Computed values

Crystal, Space group, System, Theory, Remark, Result, measured
tetragonal Ta₄WC₅, #139, "(110) slab, 8.8 Å thick film", MS0, -, density of states within about 0.2 eV of the Fermi level 0.380 states/eV per atom, -
hexagonal MnIr₃, #187, "(112̄0) slab, 8.0 Å thick film", MS1, -, density of states within about 0.2 eV of the Fermi level 1.083 states/eV per atom; spin polarisation near the Fermi level 1.73 %; largest spin moment on one atom 3.761 μB, -
tetragonal MgZr₃Co₂, #123, -, r2SCAN, -, density of states within about 0.2 eV of the Fermi level 0.669 states/eV per atom; spin polarisation near the Fermi level 19.60 %; largest spin moment on one atom 1.298 μB, -
orthorhombic palladium monogermanide, -, "(110) slab, 6.1 Å thick film", HSE06, -, density of states within about 0.2 eV of the Fermi level 0.363 states/eV per atom, -
monoclinic Hf₄NO, #14, "(001) slab, 14.0 Å thick film", mBEEF, -, density of states within about 0.2 eV of the Fermi level 0.749 states/eV per atom, -
tetragonal Ni₃Cu, #123, "(110) slab, 3.5 Å thick film", r2SCAN, -, density of states within about 0.2 eV of the Fermi level 1.200 states/eV per atom; spin polarisation near the Fermi level -71.03 %; largest spin moment on one atom 0.860 μB, -
tetragonal LaPtGa₃, #107, "(100) slab, 8.7 Å thick film", rev-vdW-DF2, -, density of states within about 0.2 eV of the Fermi level 0.577 states/eV per atom, -
tetragonal ordered InAs₀.₅Sb₀.₅, #129, "(100) slab, 8.5 Å thick film", PBEsol, doubtful, density of states within about 0.2 eV of the Fermi level 0.377 states/eV per atom, -
monoclinic MoIr₅, #12, "(010) slab, 5.8 Å thick film", HSE06, -, density of states within about 0.2 eV of the Fermi level 0.838 states/eV per atom, -
tetragonal VCr₂Mn, #139, "(100) slab, 8.0 Å thick film", PBEsol, -, density of states within about 0.2 eV of the Fermi level 1.115 states/eV per atom, -
hexagonal Nb₂CuAl₃, #194, "(101̄0) slab, 4.4 Å thick film", PBEsol, -, density of states within about 0.2 eV of the Fermi level 0.957 states/eV per atom, -
tetragonal MgLaZn₂In, #119, -, HSE12+SOC, -, density of states within about 0.2 eV of the Fermi level 0.420 states/eV per atom, -
tetragonal YZnSn₂, #129, "(100) slab, 8.6 Å thick film", r2SCAN, -, density of states within about 0.2 eV of the Fermi level 0.396 states/eV per atom, -
tetragonal Pd₄Te, #114, -, r²SCAN+SOC, -, density of states within about 0.2 eV of the Fermi level 0.404 states/eV per atom, -
tetragonal Sc₅Bi₄Te, #87, "(110) slab, 13.2 Å thick film", r²SCAN+SOC, -, density of states within about 0.2 eV of the Fermi level 0.325 states/eV per atom, -
TlNiO3, Pnma, "(100) surface, 10.6 Å film", r2SCAN, -, density of states within about 0.2 eV of the Fermi level 0.154 states/eV per atom; spin polarisation near the Fermi level 97.39 %; largest spin moment on one atom 0.945 μB, -
Mg2Pt, I4/mcm, "(101) surface, 18.9 Å film", HSE12s, doubtful, density of states within about 0.2 eV of the Fermi level 0.293 states/eV per atom, -
monoclinic YIr₃, #12, "(100) slab, 4.3 Å thick film", r²SCAN+rVV10, -, density of states within about 0.2 eV of the Fermi level 1.034 states/eV per atom, -
hexagonal Hf₄SnC₂Se, #187, "(112̄0) slab, 8.4 Å thick film", r²SCAN+SOC, -, density of states within about 0.2 eV of the Fermi level 0.415 states/eV per atom, -
Nb2Ru3Al, P4/mmm, "(101) surface, 11.7 Å film", vdW-DF, -, density of states within about 0.2 eV of the Fermi level 0.642 states/eV per atom, -
Pt3AgCu8, -, "(001) film, about 13 Å thick ({111} on the underlying cubic axes), with Co for the outermost Cu", PBEsol, "doubtful: the cells may differ in a second way, such as a distortion that only some of them made, so their differences needn't come from the stated change", density of states within about 0.2 eV of the Fermi level 0.784 states/eV per atom, -
ruthenium diboride (RuB₂), -, "(100) surface slab, ~10 Å thick, outermost Ru replaced by Co", PBEsol, -, density of states within about 0.2 eV of the Fermi level 0.308 states/eV per atom, -
orthorhombic LaNi₂SbN, #63, "(100) slab, 5.6 Å thick film", r2SCAN, -, density of states within about 0.2 eV of the Fermi level 0.779 states/eV per atom, -
monoclinic FeCoSb₄, #10, "(110) slab, 11.2 Å thick film", r2SCAN, -, density of states within about 0.2 eV of the Fermi level 0.395 states/eV per atom; spin polarisation near the Fermi level -38.80 %; largest spin moment on one atom 2.122 μB, -
LaCoPdP₂, -, "(110) surface slab, approximately 8 Å in thickness, {100}-oriented with respect to the parent tetragonal axes", HSE06, -, density of states within about 0.2 eV of the Fermi level 0.421 states/eV per atom, -
Heusler DyPd₂Sn, -, -, r2SCAN, -, density of states within about 0.2 eV of the Fermi level 2.171 states/eV per atom; mean Fermi velocity 1.319 10⁵ m/s; spin polarisation near the Fermi level -78.14 %; largest spin moment on one atom 4.844 μB, "ordered moment 6.7 μB (L2_1 (Heusler), for Dy)"
rhombohedral Bi₂SbTe, #166, "(101̄0) slab, 4.0 Å thick film", PBEsol, doubtful, density of states within about 0.2 eV of the Fermi level 0.625 states/eV per atom, -
monoclinic Au₂Cu₈Si, #12, "(100) slab, 12.7 Å thick film", r2SCAN, -, density of states within about 0.2 eV of the Fermi level 0.272 states/eV per atom, -
monoclinic Ca₂RuRhO₆, #12, -, BEEF-vdW, -, density of states within about 0.2 eV of the Fermi level 0.627 states/eV per atom; spin polarisation near the Fermi level -16.74 %; largest spin moment on one atom 0.242 μB, -
cubic MgHfNiZn, #216, "(110) slab, 8.9 Å thick film", vdW-DF-cx, -, density of states within about 0.2 eV of the Fermi level 0.649 states/eV per atom, -
hexagonal ZrNi₂Si, #194, -, LDA, -, density of states within about 0.2 eV of the Fermi level 0.715 states/eV per atom, -
Fe2CuAl3, -, "(110) film, about 8 Å thick, with Ag for the outermost Cu", PBEsol, -, density of states within about 0.2 eV of the Fermi level 0.750 states/eV per atom; spin polarisation near the Fermi level -34.22 %; largest spin moment on one atom 1.835 μB, -